DFT results

Within PBEsol, a perfect crystal of L12 Al3Sc (pulled normal to (210) at 0 K with the lateral lattice held and no shear, in its smallest cell, which allows no slip) (remark: not checked against measurements) is found to have an ideal tensile strength (ITS, max. normal stress) of 16.6 GPa.

BAs (space group F-43m) (under a constant hydrostatic pressure of 4 GPa, in tension along [111], other stresses relaxed, stress and strain counted from the hydrostatic state) was studied in PBEsol (remark: not checked against measurements), where its ideal tensile strength (first maximum of the true stress) equals 33.9 GPa and its engineering tensile strain at peak stress equals 16.6 %.

ZrSi2 (space group Cmcm) (C49 structure, axes c < a < b, in tension along [001], other stresses relaxed) was studied in r2SCAN (remark: this method missed its lab check; in r2SCAN an instability sets in before the peak), where its ideal tensile strength (first maximum of the true stress) equals 28.4 GPa and its ratio of theoretical strength to Young's modulus (σth/E) equals 0.111.

interstitial B at the Σ5 (310)[001] symmetric tilt grain boundary in CsCl-type NiAl (one B atom per 0.52 nm² of boundary, pulled along its normal at 0 K with the lateral lattice held, 112-site bicrystal 5.7 Å across at its narrowest with boundaries 13 Å apart) was studied in r2SCAN (remark: not checked against measurements; usually a few % past an instability), where its ideal tensile strength (ITS, max. normal stress) equals 23.4 GPa.